Simulation summary

* trigonal ordered Ga0.25Al0.75N (space group #156): PBEsol on HSE06 bands + SOC μh (⊥ c, 300 K) 37.68 cm²/(V s), 300 K hole mobility along the crystallographic c axis 0.364 cm²/(V s), hole mobility parallel to the applied stress at 300 K 0.364 cm²/(V s), average μh normal to the stress axis at 300 K 37.68 cm²/(V s)